Formula	Space group	System	Method	Result
tetragonal Sc3InN4	I4/mmm, #139	C_N (next to 2 In and 4 Sc), 12.5% C	PBEsol0	theoretical largest spacing between adjacent energy levels near the Fermi level 0.890 eV; theoretical gap between the highest occupied and lowest unoccupied levels 0.000 eV
YAlO3	Imma	-	DFT (r2SCAN)	cell length a 5.203 angstrom; b-axis length 7.417 angstrom; lattice parameter c 5.243 angstrom
(110) tetragonal Ti2PtZn surface	P4mm, #99	9.1 Å film	DFT (PBE)	surface formation energy 1.5 J/m²
trigonal TiSnTe4	P3m1, #156	Ga_Sn, 1 in 4	rev-vdW-DF2	density of electronic states g(E) within roughly 0.4 eV on either side of the Fermi level 0.575 states/eV per atom